[HSE06] Nb5Ti [Cmmm, No. 65], (1 0 0)-oriented surface, 9.2 Å thick film (remark: doubtful: it includes the strain energy of another functional's geometry): surface energy γ = 2.17 J/m^2
[r2SCAN+SOC] InPd4Y5 [P4/mmm, No. 123], (1 1 0)-oriented surface, 4.9 Å thick film (remark: doubtful: it includes the strain energy of another functional's geometry): surface energy γ = 1.02 J/m^2
[PBEsol] Ag4Au5Zn4 [I4/m, No. 87], (1 1 0)-oriented surface, 7.1 Å thick film: surface energy γ = 1.17 J/m^2
[HSE06] Cd6SSe5 [P31m, No. 157], (10-10)-oriented surface, 6.4 Å thick film: surface energy γ = 0.31 J/m^2